First-principles data

Within r²SCAN+rVV10, KMnCrTe2 (I-4m2) is found to have an average volume per atom of 28 Å³/atom. Within r²SCAN+rVV10, AgAuBr4 (I4/mcm) is found to have an average volume per atom of 27 Å³/atom. BaLaBiNiO6 (I-4) was studied in r²SCAN+U, where its average volume per atom equals 14 Å³/atom. Within PBE, Zr2Ta7S (P4/nmm) (nonmagnetic calculation) is found to have an average volume per atom of 19 Å³/atom.